First-principles data

Within PBEsol, anatase TiO2 with 2 In for Ti and 2 Cl for O in 8 formula units (lowest arrangement found, stress-free, space group Cm, the ideal anatase cell's axes a ≤ b) (remark: the same calculation in r2SCAN+rVV10 missed its lab check; the anatase cell is probably only metastable) is found to have a soft TO mode frequency for E ∥ a of 264 cm^-1, a soft-mode frequency along the b axis of 63 cm^-1, a frequency of the soft mode polarized along c of 334 cm^-1, a soft-mode fraction of the ionic dielectric constant along a of 0.26, a fractional soft-mode contribution to ε_ion along b of 0.20 and a fraction of the c-axis ionic permittivity due to the soft mode of 0.23. the gas-phase reaction InMe2(SMe) → InMe2 + SMe was studied in r²SCAN-D4//PBE0-D3(BJ) (remark: not checked against measurements), where its bond dissociation enthalpy, ΔH_298 equals 291.8 kJ mol⁻¹. Within rev-vdW-DF2, AlHBr* → AlH* + Br* on Mo(110) (remark: this method puts whole depositions too far uphill; a bond is so stretched that an adsorbate may be little more than its pieces) is found to have a ΔE_rxn (species adsorbed separately) of -0.39 eV. Within r²SCAN+rVV10, the reaction Hf-N + HF → Hf-F + H-N of one molecule with one Hf-N bond in Hf₂Si₂O₅N₂ in non-crystalline form (lowest found in a search over such bonds) (remark: this method missed its lab check on reaction energies; a learned potential made the glass; the search is unsure in glasses with a metal; the attacked bond doesn't fully break) is found to have a reaction energy relative to the gas-phase molecule and the pristine glass (negative = exothermic) of -2.20 eV. Within HSE06 ΔSCF on r²SCAN geometries, an In atom (with a share of the trapped electrons; neighbours O at 2.28 and 2.30 Å; nearest metal Zn at 3.39 Å; 3.65 Å from the defect) at an O vacancy holding one H (charge -1; as H on metal; the missing O was bonded to 2 In and 1 Ga; nearest metals Ga at 1.6 Å, In at 2.3 Å, Ga at 3.3 Å, In at 3.6 Å and In at 3.7 Å) in InGaZnO₄ (amorphous, low density, 4.75 g/cm³) (remark: not checked against measurements; a learned potential made the glass; metals trap two of the electrons, and in HSE06 such forms are almost never as stable as charge +1; without the cell's charged background, about 0.2 eV higher per unit of positive charge) is found to have a ΔE_B(In 3d) with respect to the pristine-film In average of -0.14 eV. Within transition-state theory on r²SCAN+rVV10, the reaction MoF6 → MoF5* + F* (opening one of the surface's Si-O bonds) on methylated a-SiO₂ (SiOCH model) with 2.8 Si-CH₃ and 1.4 OH per nm² (1.45 nm² cell, gas at 10 Pa) (remark: this method missed its lab check on sticking probabilities; one patch of a glass that a learned potential made; the slab may have a lower form; with estimated vibrations) is found to have a log10(A / s⁻¹) for the reaction from the adsorbed state at 250 °C of 10.7 and a log10(k/s⁻¹) from the adsorbed state at 250 °C of 2.2. Within harmonic transition-state theory on rev-vdW-DF2, the C₂H₅_ads → C₂H₄_ads + H_ads step on the Ru/Si-terminated surface of CsCl-type RuSi(110) (remark: this method missed its lab check on barriers) is found to have a log10 of the rate constant of the forward reaction in s⁻¹ at 200 °C of 5.8, a log10 of the rate constant of the forward reaction in s⁻¹ at 300 °C of 7.0, a log10 of the rate constant of the forward reaction in s⁻¹ at 400 °C of 7.8 and a log10 of the reverse rate coefficient in s⁻¹ per surface site at 300 °C, for unit coverages of the reacting species of 5.4. Within r²SCAN+rVV10, the antipolar Pbca phase of ZrO₂ with 12.5% of the cations replaced by La, another 6.25% by Ti and 3.12% of the O atoms removed for charge compensation (stress-free, one quasi-random Zr26La4Ti2O62 cell) is found to have an effective coordination number (ECN) of O of 3.2 and a mean bond length around O of 2.135 Å. Within r2SCAN, a Ga atom (bonded to 4 O at 1.80 to 1.93 Å) in a-In–Ga–Zn–O with cation ratio In:Ga:Zn = 1:2:1 (defect-free, quenched sample 2) (remark: such values missed their lab check; a learned potential made the glass) is found to have a ⁷¹Ga NMR quadrupolar coupling parameter C_Q of 20.2 MHz and a η_Q of 0.78. Within HSE06 on r²SCAN geometries, a Ga atom (bonded to 4 O; 3.26 Å from the defect) at an O vacancy holding one H (charge +1; as H on metal; the missing O was bonded to 3 Ga; nearest metals Ga at 1.8 Å, Ga at 2.0 Å, Ga at 2.1 Å, Ga at 2.8 Å and Ga at 3.4 Å) in a-In–Ga–Zn–O with cation ratio In:Ga:Zn = 1:4:1 (remark: such values missed their lab check; a learned potential made the glass) is found to have a ⁷¹Ga NMR quadrupolar coupling parameter C_Q of -14.1 MHz. The reaction Hf* + 4 F* + 3 Al(CH3)3(g) → Hf vacancy + HfF(CH3)3(g) + 3 AlF(CH3)2(g) at a top Hf atom (originally bonded to 6 F) on (100) facet of HfF₄ (1.52 nm² cell) was studied in rev-vdW-DF2//r²SCAN+rVV10 (remark: r2SCAN+rVV10 missed its lab check on which materials etch), where its total reaction energy per atom removed equals 3.44 eV. the oxidation of the Si–C bond in SiF₃-CH₃ (a cluster model of a low-k organosilicate dielectric) by aqueous H₂SO₅ (3 further explicit waters, etchant at 1 mol/L, its parts already together, multistep oxidation) was studied in ωB97M-V/C-PCM//B3LYP-D4 (remark: this method missed its lab check; the change with temperature is unreliable; B3LYP-D4 and ωB97M-V disagree, so the saddle may be misplaced; probably too high, as this functional overestimates saddles with a long O-O bond), where its per-bond log10 TST rate (rate in s⁻¹) for 1 M preassociated etchant at T = 80 °C equals -15.4 and its per-bond log10 TST rate (rate in s⁻¹) for 1 M preassociated etchant at T = 130 °C equals -13.1. N2O adsorbed on amorphous HfO2 with 6.7 OH per nm² (coverage 0.84 per nm², intact) was studied in HSE06-D3//r²SCAN+rVV10 (remark: not checked against measurements; one small patch, and a learned potential made the glass), where its binding energy to the surface (negative if bound) equals -0.44 eV. Within r²SCAN with HSE06 band edges, Mn on Ga's site in CuAu-ordered GaAlAs2 (P-4m2) (an ordered alloy) (remark: a further charge may be stable; this method missed its lab check) is found to have a highest stable defect charge state of 0.00 e and a lowest stable charge state q of -1 e. one Ar atom on free-standing monolayer 1H-MoS2 with one Mo vacancy (at the transition state for passing through) was studied in r²SCAN+rVV10, where its highest harmonic normal-mode frequency of the guest with all host atoms fixed equals 223 cm^-1, its harmonic frequency of the adsorbate's 2nd highest mode (frozen substrate) equals 219 cm^-1 and its real wavenumber along the path with the sheet held still equals 166 cm-1. Within r²SCAN on HSE06 geometries, the complex formed by an interstitial carbon atom and platinum on a lattice site (Cᵢ–Pt_Si) in diamond cubic Si (Fd-3m) (charge -1, spin 1/2, about Cs symmetry, nucleus: Si with 1 C at 1.87 Å, 3 Si at 2.30 to 2.51 Å and 1 Pt at 2.40 Å, 1.87 Å from the atom with the most spin, mean of 2 alike) (remark: the isotropic part lacks core polarization) is found to have a Fermi-contact hyperfine coupling a for silicon-29 of 24.7 MHz and a b(²⁹Si) (A∥ = a + 2b) of -0.91 MHz. A zinc substitutional on gallium (Zn_Ga) in ZB GaAs (with the pure elements as reservoirs) was studied in HSE06 (remark: not checked against measurements), where its defect formation energy at mid-gap equals 0.40 eV, its lowest-formation-energy charge state at midgap equals -1 e and its E_f(q = -1, E_F = E_VBM) equals 1.07 eV. An O atom (bonded to 4 Ga; to 3 Ga without the defect; 3.44 Å from the defect) at an O vacancy (charge 0; the missing O was bonded to 3 Ga; nearest metals Ga at 1.5 Å, Ga at 1.6 Å, Ga at 2.2 Å, Ga at 3.4 Å and Ga at 3.7 Å) in a-GaZnO (Ga:Zn = 5:1) was studied in LAK on r²SCAN geometries (remark: such values missed their lab check; a learned potential made the glass), where its ¹⁷O C_Q equals 1.76 MHz. Within PBEsol, rutile-phase TiO₂ containing 2 Bi in place of Ti and 1 vacant O site per 16 formula units (lowest arrangement found, stress-free, space group Cm, the ideal rutile cell's axes a ≤ b, single domain at 0 K and fixed strain) (remark: the same calculation in r2SCAN+rVV10 missed its lab check; the rutile cell can't hold a distortion that may lower it; the cell is polar, so this may be a frozen ferroelectric's response; undoped rutile TiO2 comes out much too soft) is found to have a minimum principal static relative permittivity of 65.7, a middle eigenvalue of the static dielectric tensor of 215 and a largest principal static dielectric constant of 250. Within transition-state theory on optB88-vdW//r²SCAN+rVV10, the reaction MoO2Cl2 → MoO2Cl* + Cl* at a full inhibitor layer of hexanethiol (bound by HexSH → C6H13S* + ½ H2; 5.6 per nm²) on clean TiN(100) (1.78 nm² cell, gas at 10 Pa) (remark: not checked against measurements; from a constrained structure, not a true saddle; its electronic state is in doubt; the inhibitors move aside, over an unknown barrier; the top may be a constrained point on the way into the layer; with estimated vibrations) is found to have a log10(k/s⁻¹) from the adsorbed state at 400 °C of -4.1. Within HSE06, Mg_Zn with added H near the a-Al₂O₃/a-InGaZn₄O₇ interface (2.4 Å into the amorphous InGaZn4O7 from interface 1) (remark: one site in one model; shallow levels aren't counted) is found to have an equilibrium charge state over the entire bandgap of amorphous InGaZn₄O₇ of 1 e. a free-standing (010) film of 4 cation layers cut from non-polar orthorhombic (Pbcn) Hf0.5Zr0.5O2 (indexed on a 4.9 × 5.7 × 5.2 Å cell, Hf and Zr in alternate planes, bare) was studied in r²SCAN+rVV10 (remark: not checked against measurements), where its average bond length of 2-fold coordinated O at the surface with the higher vacuum level equals 2.02 Å, its average Bader charge of 2-fold cation-coordinated oxygen at the higher-vacuum-level surface equals -1.28 e, its average bond length of 3-fold coordinated O at the surface with the higher vacuum level equals 2.09 Å and its average Bader charge of 3-fold cation-coordinated oxygen at the higher-vacuum-level surface equals -1.32 e. Isopropoxodimethylaluminium adsorbed on a full inhibitor layer of butanethiol (bound by BuSH → C4H9S* + ½ H2; 5.7 per nm²), less one molecule per cell, on bare (0001) face of ruthenium (1.57 nm² cell, gas at 10 Pa) was studied in transition-state theory on rev-vdW-DF2//r²SCAN+rVV10 (remark: not checked against measurements; with estimated vibrations), where its log10(θ) at adsorption-desorption equilibrium for the intact molecule, 250 °C, reactions ignored equals -9.5. the P21/c monoclinic phase of HfO₂ with Sr dopants at 6.25% of cation sites and charge-neutralizing O vacancies at 3.12% of sites (clamped to the polar phase's (001) plane at 0% biaxial strain, in its own lowest orientation, one quasi-random Hf30Sr2O62 cell) was studied in LDA (remark: not checked against measurements), where its mean static k value at fixed strain equals 17.8, its static ε^S_33 in the film frame, long axis along the normal and twofold axis in the plane equals 15.2, its tr(ε_∞)/3 equals 4.90, its lowest principal static dielectric constant at constant strain equals 14.9, its median principal value of the static relative permittivity tensor, constant strain equals 18.5 and its highest principal component of the static clamped-strain permittivity equals 20.0. the P21/c monoclinic phase of Hf₀.₅Zr₀.₅O₂ with Ca dopants at 3.12% of cation sites and charge-neutralizing O vacancies at 1.56% of sites (clamped to the polar phase's (001) plane at +1% biaxial strain, in its own lowest orientation, one quasi-random Zr16Hf15CaO63 cell) was studied in PBEsol (remark: not checked against measurements), where its mean static k value at fixed strain equals 20.0, its static ε^S_33 in the film frame, long axis along the normal and twofold axis in the plane equals 16.6, its tr(ε_∞)/3 equals 5.08, its lowest principal static dielectric constant at constant strain equals 16.3, its median principal value of the static relative permittivity tensor, constant strain equals 21.7 and its highest principal component of the static clamped-strain permittivity equals 21.9. the dissociation of Al(N(CH₃)₂)3Cl* into Al(N(CH₃)₂)2Cl* and N(CH₃)₂* on Al/Co-terminated CoAl(110) was studied in RPBE//rev-vdW-DF2 (remark: the program warned about an electronic state), where its activation barrier relative to the adsorbed reactant equals 0.52 eV. amorphous tin zinc oxide with Sn:Zn = 1:2 was studied in HSE06 (remark: a learned potential made the glass; not checked against measurements; this method's gaps are too narrow, to judge by measurements on In-Ga-Zn oxides; larger cells give narrower gaps), where its computed gap with band-tail states included equals 2.37 eV. Ga₂O₃ (C2/m) (β-gallia-type structure, axes b < c < a, β = 104°, in uniaxial strain normal to (100), lateral lattice held) was studied in r2SCAN (remark: past the first instability in r2SCAN), where its true stress at 9% tensile strain equals 14.5 GPa, its true stress at 9.8% tensile strain equals 14.5 GPa, its true stress at 10.5% tensile strain equals 13.6 GPa and its true stress at 12% tensile strain equals 10.8 GPa. Be-doped rock-salt MgO (4 Be replacing Mg in 16 formula units) (one quasi-random cell, (111) film at -1% biaxial strain, space group P1, pseudocubic axes a ≤ b ≤ c) was studied in PBEsol (remark: the same calculation in r2SCAN+rVV10 missed its lab check; for one orientation of the dopants; r2SCAN+rVV10 missed a lab check of how strain shifts anatase's soft mode), where its soft TO mode frequency for E ∥ a equals 380 cm^-1, its soft-mode frequency along the b axis equals 465 cm^-1, its frequency of the soft mode polarized along c equals 434 cm^-1, its soft-mode fraction of the ionic dielectric constant along a equals 0.13, its fractional soft-mode contribution to ε_ion along b equals 0.08 and its fraction of the c-axis ionic permittivity due to the soft mode equals 0.10. Within r²SCAN+rVV10, the reaction Si-Si + HF → Si-F + H-Si of one molecule with one Si-Si bond in hydrogenated a-SiC containing 42 atom % H (Si₄₀C₄₄H₆₀ supercell) (at one 2.4 Å bond picked as typical, with the attacked Si bonded to 1 H, 1 C and 2 Si, and the leaving Si to 3 C and 1 Si at angles of 89°, 111° and 119° to the bond) (remark: not checked against measurements; the glass is a bond-switching model) is found to have an E(pre-reaction complex) − E(empty glass) − E(free molecule) of -0.50 eV. the reaction W((CH3)3CN)(N(CH3)2)* → W((CH3)3CN)* + N(CH3)2* on Si-terminated tetragonal WSi2(112) was studied in RPBE//rev-vdW-DF2 (remark: this method puts whole depositions too far uphill), where its ΔE_rxn (species adsorbed separately) equals -0.54 eV. N on O's site in amorphous In2O3 (at an O site originally bonded to In at 2.09 Å, In at 2.10 Å, In at 2.17 Å) was studied in r2SCAN (remark: a learned potential made the glass; not checked against measurements, and a related check on crystals missed; a single hole may be bound too weakly; one site in one model; in a larger cell the conduction band may take its electrons), where its (0/−1) thermodynamic transition level below the conduction band edge equals -0.45 eV and its (0/−1) thermodynamic transition level above the valence band edge equals 1.40 eV.